First-principles data

amorphous silicon oxycarbide with 9% C and no H (modelled as Si42C10O64), reaction Si-O + HCl → Si-Cl + H-O of one molecule with one Si-O bond, at one 1.63 Å bond picked as typical, with the attacked Si bonded to 4 O, and the leaving O to 2 Si at an angle of 134° to the bond / r2SCAN+rVV10 (remark: the glass is a bond-switching model; rough, as the saddle's unstable mode wasn't resolved; the attacked bond doesn't fully break) / ZPE(TS) − ZPE(free gas) − ZPE(empty glass): 0.13 eV
monoclinic ZrO₂(1̄11) ALD starting surface with 4.5 bridging hydroxyls (OH) per nm², reaction O-Zr(C5H5)(NMe2)2* + O3 → O-Zr(NMe2)2(C5H5O3)* (oxidant's insertion; following O-H* + ZrCp(NMe2)3 → O-Zr(C5H5)(NMe2)2* + HNMe2; the grafted Zr is bonded to two O of the surface), 1.33 nm² cell / r2SCAN+rVV10 / ZPE(TS) − ZPE(separated reactants): 0.04 eV / difference in zero-point energy between the product and the separated reactants (product minus reactants): 0.12 eV